Simulation summary

optB88-vdW gives Al4HfPt5 (P4/mmm, #123) (remark: doubtful: it includes the strain energy of another functional's geometry) a formation energy of -1.0 eV per atom.
HSE06 gives CuMgScZn (F-43m, #216) a formation energy of -0.3 eV per atom.
PBEsol gives Y4AgAl3 (Pmmm) a formation energy of -0.4 eV per atom.
MS1 gives MoPt6Ta (P-6m2, #187) a formation energy of -0.5 eV per atom.
HSE06 predicts that Pt4AlGe3 (Pm) has a formation energy of -0.8 eV per atom.
PBEsol predicts that Eu2PdPtGe6 (Amm2) has a formation energy of -0.7 eV per atom.
PBEsol gives Nb3Ru2Ta3 (I4mm, #107) a formation energy of -0.2 eV per atom.
r2SCAN+rVV10 predicts that Ba2LiMgAu4Zn4 (C2/m) has a formation energy of -0.5 eV per atom.
r2SCAN+SOC predicts that C2Mg4SbSn (P-6m2, #187) has a formation energy of 0.3 eV per atom.
BEEF-vdW gives Ge3MoSiTi (C2, #5) a formation energy of -0.2 eV per atom.
LDA predicts that NiPd5Ti2 (I4/mmm, #139) (remark: doubtful: it includes the strain energy of another functional's geometry) has a formation energy of -0.6 eV per atom.
PBEsol gives La3Se4Y (Pm-3m, #221) a formation energy of -2.0 eV per atom.
PBEsol gives C2NbSi (P63mc, #186) a formation energy of 0.1 eV per atom.
optPBE-vdW gives Hf2N (Pnnm, #58) a formation energy of -1.3 eV per atom.
BEEF-vdW gives O6Os2Sr (P-31m, #162) a formation energy of -1.5 eV per atom.
r2SCAN gives AlGa3N2P2 (Cm, #8) a formation energy of -0.5 eV per atom.
SG4 gives AuCuBr6 (R-3) a formation energy of -0.1 eV per atom.
PBEsol predicts that GeHg2O4 (Fddd, #70) has a formation energy of -0.9 eV per atom.
r2SCAN predicts that Pb4S2SnTe3 (Cm, #8) has a formation energy of -0.5 eV per atom.
vdW-DF3-opt1 predicts that Pb4S3Se2Zn (I4mm, #107) has a formation energy of -0.6 eV per atom.
OFR2 predicts that Ta5Sn (Cmmm) has a formation energy of 0.0 eV per atom.
MS2 predicts that AlAu2CaS4 (I-42m, #121) (remark: doubtful: it includes the strain energy of another functional's geometry) has a formation energy of -0.8 eV per atom.
LDA predicts that CuGaO8W2 (C2/c, #15) (remark: doubtful: it includes the strain energy of another functional's geometry) has a formation energy of -2.2 eV per atom.
HSE06 gives IrLa (P63/mmc, #194) a formation energy of -0.8 eV per atom.